Computed values

crystal  space group  method  calculated direct band gap [eV]  calculated E_g (with SOC) [eV]  calculated minimum direct band gap with spin-orbit coupling [eV]
Cs2 H6 Ir1 Li1  P-3m1  DFT-HSE06  4.49  4.12  4.19